DFT results

spinel Fe2ZnO4 (space group Fd-3m, #227) by r2SCAN => calculated smallest direct band-gap energy E_g,dir 1.31 eV [experimental value: smallest direct gap 2.3 eV (spinel, optical)]
BaSr4O5 (space group C2/m) by HSE06 => calculated smallest direct band-gap energy E_g,dir 4.45 eV, calculated E_g^SOC 4.36 eV, density 5.26 g/cm^3, energy relative to competing phases 16 meV atom⁻¹
MnRb3Br5 (space group I4/mcm, #140) by HSE06 => calculated smallest direct band-gap energy E_g,dir 4.89 eV, calculated E_g^SOC 4.73 eV
Cd2TeBr3 (space group P21/c) by HSE06 => calculated smallest direct band-gap energy E_g,dir 3.09 eV
Mo3I8 (space group P2_1/c, #14) by HSE06 => calculated smallest direct band-gap energy E_g,dir 2.36 eV
AgZn2InS4 (space group I-42m) by r2SCAN => calculated smallest direct band-gap energy E_g,dir 1.52 eV
GaCdAgTe3 (space group Cm, #8) by HSE06+D3 => calculated smallest direct band-gap energy E_g,dir 0.84 eV, calculated E_g^SOC 0.69 eV, density 6.07 g/cm^3, energy relative to competing phases 24 meV atom⁻¹
MnNdO4 (space group I4_1/amd, #141) by r2SCAN (remark: 4f levels left out) => calculated smallest direct band-gap energy E_g,dir 1.70 eV
NdLiS2 (space group P2_1/c, #14) by HSE06 (remark: 4f levels left out) => calculated smallest direct band-gap energy E_g,dir 2.78 eV, calculated E_g^SOC 2.45 eV
MgLi2SiSe4 (space group Pmn2_1, #31) by HSE06 => calculated smallest direct band-gap energy E_g,dir 3.48 eV, calculated E_g^SOC 3.43 eV
Cd4Se3S (space group Pmn21) by HSE06 => calculated smallest direct band-gap energy E_g,dir 1.68 eV, calculated E_g^SOC 1.58 eV
InSiS3 (space group P-31m, #162) by HSE06 => calculated smallest direct band-gap energy E_g,dir 2.92 eV
MoZnTeO6 (space group P2_12_12, #18) by HSE06 => calculated smallest direct band-gap energy E_g,dir 4.25 eV
CaAlO(BO3) (space group Ccc2) by r2SCAN => calculated smallest direct band-gap energy E_g,dir 5.46 eV
CaGa2O4 (space group Pna21) by HSE06 => calculated smallest direct band-gap energy E_g,dir 4.87 eV, calculated E_g^SOC 4.86 eV
InCuSiTe4 (space group I-4, #82) by HSE06 => calculated smallest direct band-gap energy E_g,dir 1.94 eV, calculated E_g^SOC 1.62 eV, density 5.34 g/cm^3, energy relative to competing phases 12 meV atom⁻¹
SnZnCu2TeSe3 (space group Cm, #8) by HSE06 => calculated smallest direct band-gap energy E_g,dir 0.53 eV, calculated E_g^SOC 0.44 eV
Rh2Se9Cl6 (space group I4_1/a, #88) by HSE06 => calculated smallest direct band-gap energy E_g,dir 2.53 eV
Sb2TeS2 (space group R3m, #160) by HSE06 => calculated smallest direct band-gap energy E_g,dir 0.90 eV, calculated E_g^SOC 0.58 eV
CdMgSi2As4 (space group I-4, #82) by HSE06 => calculated smallest direct band-gap energy E_g,dir 1.90 eV
Al2GeTe (space group I-42d, #122) by HSE06+D3 => calculated smallest direct band-gap energy E_g,dir 1.56 eV, calculated E_g^SOC 1.40 eV, density 4.10 g/cm^3, energy relative to competing phases 25 meV atom⁻¹
U2Y3O10 (space group C2/m, #12) by r2SCAN+U => calculated smallest direct band-gap energy E_g,dir 0.38 eV
SnCu2Se2S (space group Cc, #9) by HSE06 => calculated smallest direct band-gap energy E_g,dir 0.37 eV, calculated E_g^SOC 0.35 eV
TaSr3LiO6 (space group R-3c, #167) by HSE06 => calculated smallest direct band-gap energy E_g,dir 5.43 eV, calculated E_g^SOC 5.43 eV, density 5.85 g/cm^3, energy relative to competing phases -16 meV atom⁻¹